DFT results

Q: What does transition-state theory on rev-vdW-DF2//r²SCAN+rVV10 give for the reaction Hf(MeCp)2Me(OMe) → Hf(MeCp)2(OMe)* + Me* (Hf(MeCp)2Me(OMe) = methoxo(methyl)bis(methylcyclopentadienyl)hafnium) at a full inhibitor layer of acetylacetone (enol) (bound by Hacac → C5H7O2* + ½ H2; 2.7 per nm²), less one molecule per cell, on bare W(110) (1.48 nm² cell, gas at 10 Pa) (remark: not checked against measurements; no saddle was found; the products lie above the transition state; with estimated vibrations)?
A: The log10 of the forward rate per site in s⁻¹, ignoring the reverse reaction (250 °C) is -1.7.

Q: What does ωB97M(2) with measured sublimation enthalpies give for the reaction MoO2(acac)2(g) + 6 SiH(CH3)3(g) → Mo(s) + 6 Si(CH3)3(OH)(g) + 5/2 CHCCCH(g) + 9/2 H2(g) (acac: acetylacetonate) (remark: the same calculation in ωB97M-V missed its lab check)?
A: The reaction enthalpy at 298 K is 4.80 eV.